{"formula": "bare copper(111)", "case": "(diisopropylamino)silane adsorbed on a full inhibitor layer of butanethiol (bound by BuSH → C4H9S* + ½ H2; 6.1 per nm²), 1.48 nm² of surface per supercell", "xc": "r2SCAN+rVV10", "shortest distance from the molecule's Si to an inhibitor's H [Å]": 3.04, "h(Si) of the precursor above the uppermost heavy atom of the unperturbed layer [Å]": 3.3, "net Bader charge of the adsorbed molecule [e]": 0.01}